Simulation summary

At the DFT-LDA level, CeTe3 in Cmcm, No. 63 shows a m_spin(Ce) of 0.52 μB. At the MS2 level, CeB6 in Pm-3m, No. 221 shows a m_spin(Ce) of 0.99 μB. As measured, it has an ordered moment of 0.7 μB (CaB6 type, for Ce, 1.3 K). At the optB86b-vdW level, CsCeCdSe3 in Cmcm, No. 63 shows a m_spin(Ce) of 0.99 μB.